Simulation summary

Crystal	Space group	Theory	Result
β-triniobium octachloride	R-3m, no. 166	r2SCAN+rVV10	distance between the nearest niobium and chlorine atoms 2.43 Å
Hf$_5$Rh$_6$Au	Immm, no. 71	r2SCAN	distance between the nearest hafnium and rhodium atoms 2.69 Å; distance between the nearest rhodium and gold atoms 2.93 Å
Ca$_3$NiAl$_3$Ge$_2$	P-62m, no. 189	r2SCAN	distance between the nearest nickel and aluminum atoms 2.67 Å; distance between the nearest aluminum and germanium atoms 2.74 Å; distance between the nearest calcium and nickel atoms 2.88 Å
TaRuIrZn	F-43m	r2SCAN	distance between the nearest ruthenium and zinc atoms 2.67 Å; distance between the nearest tantalum and iridium atoms 2.67 Å; distance between the nearest tantalum and ruthenium atoms 2.67 Å
potassium graphite (KC$_8$)	-	r2SCAN	first-neighbor distance r(C–C) 1.43 Å; distance between the nearest potassium and carbon atoms 3.01 Å
Pd$_3$In$_2$As	Cmcm, no. 63	r2SCAN	distance between the nearest palladium and arsenic atoms 2.48 Å; distance between the nearest palladium and indium atoms 2.76 Å
monoclinic tridymite (silica)	Cc, no. 9	r2SCAN	distance between the nearest silicon and oxygen atoms 1.60 Å
NaLuBeSe$_3$	Cmcm, no. 63	r2SCAN	distance between the nearest beryllium and selenium atoms 2.22 Å; distance between the nearest lutetium and selenium atoms 2.76 Å; distance between the nearest sodium and selenium atoms 3.07 Å
bromine nitrate (NO$_3$Br)	P2$_1$2$_1$2$_1$, no. 19	r2SCAN+rVV10	distance between the nearest nitrogen and oxygen atoms 1.19 Å; distance between the nearest bromine and oxygen atoms 1.94 Å
ScPt2Al2	P21/m	r2SCAN	distance between the nearest platinum and aluminum atoms 2.48 Å; distance between the nearest scandium and platinum atoms 2.78 Å
Tl$_2$Cr$_2$VSe$_6$	C2/m, no. 12	r2SCAN	distance between the nearest chromium and selenium atoms 2.54 Å; distance between the nearest vanadium and selenium atoms 2.54 Å; distance between the nearest thallium and selenium atoms 3.21 Å
Cs$_4$Rb$_2$ZnCoO$_5$	Cm, no. 8	r2SCAN+U	distance between the nearest cobalt and oxygen atoms 1.82 Å; distance between the nearest zinc and oxygen atoms 1.88 Å; distance between the nearest rubidium and oxygen atoms 2.74 Å; distance between the nearest cesium and oxygen atoms 2.92 Å
Na$_2$Nb$_4$O$_{11}$	R-3c, no. 167	r2SCAN	distance between the nearest niobium and oxygen atoms 1.96 Å; distance between the nearest sodium and oxygen atoms 2.45 Å
Ba$_2$Ca$_3$Ag$_4$	P2$_1$/c, no. 14	r2SCAN	first-neighbor distance r(Ag–Ag) 2.90 Å; distance between the nearest calcium and silver atoms 3.17 Å; distance between the nearest barium and silver atoms 3.49 Å
ScCuP2	Fmm2	r2SCAN	first-neighbor distance r(P–P) 2.24 Å; distance between the nearest copper and phosphorus atoms 2.38 Å; distance between the nearest scandium and phosphorus atoms 2.71 Å
C$_{12}$H$_{34}$Cl$_2$N$_2$O$_2$	P-1, no. 2	r2SCAN+rVV10	distance between the nearest hydrogen and oxygen atoms 0.98 Å; distance between the nearest carbon and hydrogen atoms 1.09 Å; distance between the nearest carbon and nitrogen atoms 1.49 Å; distance between the nearest hydrogen and chlorine atoms 2.14 Å
Mg$_2$Ir$_3$P	R-3m, no. 166	r2SCAN	distance between the nearest iridium and phosphorus atoms 2.39 Å; first-neighbor distance r(Mg–Mg) 2.73 Å
Zr2FeNi	Amm2	r2SCAN	distance between the nearest iron and nickel atoms 2.50 Å; distance between the nearest zirconium and nickel atoms 2.68 Å; distance between the nearest zirconium and iron atoms 2.69 Å
ordered Hf$_{0.75}$Ti$_{0.25}$Al$_2$	R3m, no. 160	r2SCAN	first-neighbor distance r(Al–Al) 2.60 Å; distance between the nearest hafnium and aluminum atoms 3.03 Å; distance between the nearest titanium and aluminum atoms 3.05 Å
C$_{15}$H$_{10}$Cl$_4$N$_2$O$_5$	P-1, no. 2	r2SCAN+rVV10	distance between the nearest hydrogen and oxygen atoms 0.97 Å; distance between the nearest hydrogen and nitrogen atoms 1.05 Å; distance between the nearest carbon and hydrogen atoms 1.08 Å; distance between the nearest carbon and oxygen atoms 1.21 Å; distance between the nearest carbon and nitrogen atoms 1.33 Å; first-neighbor distance r(C–C) 1.38 Å
Ba$_2$PdGa$_3$Al$_4$	P-4m2, no. 115	r2SCAN	distance between the nearest gallium and aluminum atoms 2.58 Å; distance between the nearest palladium and aluminum atoms 2.58 Å; distance between the nearest barium and gallium atoms 3.44 Å
Sm9Ga4	I4/m	r2SCAN	distance between the nearest samarium and gallium atoms 2.98 Å
La$_3$Ag$_4$Zn$_4$	Immm, no. 71	r2SCAN	first-neighbor distance r(Zn–Zn) 2.67 Å; distance between the nearest silver and zinc atoms 2.69 Å; distance between the nearest lanthanum and zinc atoms 3.15 Å
Na$_2$Ag$_2$CuCl$_6$	C2/m, no. 12	r2SCAN	distance between the nearest copper and chlorine atoms 2.26 Å; distance between the nearest silver and chlorine atoms 2.63 Å; distance between the nearest sodium and chlorine atoms 2.76 Å